LuPt$_2$Si$_2$ (I4/mmm, tetragonal) (r2SCAN structure) was studied in LAK, where its average carrier speed at the Fermi level equals 6.16 ×10⁵ m/s.
TaNiAs (Pnma) (r2SCAN structure, axes b < a < c) was studied in r²SCAN, where its average carrier speed at the Fermi level equals 5.04 ×10⁵ m/s.
Within HSE, skutterudite BaGe$_{12}$Pt$_4$ (r2SCAN structure) is found to have an average carrier speed at the Fermi level of 5.11 ×10⁵ m/s.
Within LAK, D023 Al3Zr (I4/mmm) (r2SCAN structure) is found to have an average carrier speed at the Fermi level of 7.99 ×10⁵ m/s.
Within GGA-PBEsol, TaGe2 (P6222) (r2SCAN structure) is found to have an average carrier speed at the Fermi level of 4.99 ×10⁵ m/s.
Hf$_9$Ni$_{11}$ (I4/m, tetragonal) (r2SCAN structure) was studied in HSE, where its average carrier speed at the Fermi level equals 3.59 ×10⁵ m/s.
Within LAK, BCoMo (Pnma, orthorhombic) (r2SCAN structure, axes b < a < c) is found to have an average carrier speed at the Fermi level of 2.82 ×10⁵ m/s.
SrPd2Si2 (I4/mmm) (r2SCAN structure) was studied in r2SCAN + spin-orbit coupling, where its average carrier speed at the Fermi level equals 6.49 ×10⁵ m/s.
B$_4$Os$_3$Sc (Cmcm, orthorhombic) (r2SCAN structure, axes a < c < b) was studied in r²SCAN, where its average carrier speed at the Fermi level equals 4.21 ×10⁵ m/s.
Within r2SCAN + spin-orbit coupling, B$_2$CaIr$_2$ (Fddd, orthorhombic) (r2SCAN structure, axes a < b < c) is found to have an average carrier speed at the Fermi level of 4.77 ×10⁵ m/s.
Within LAK, CaGaPt (Pnma, orthorhombic) (r2SCAN structure, axes b < a < c) is found to have an average carrier speed at the Fermi level of 5.62 ×10⁵ m/s.
Within HSE, AlHf$_3$N (Cmcm, orthorhombic) (r2SCAN structure, axes a < c < b) is found to have an average carrier speed at the Fermi level of 5.88 ×10⁵ m/s.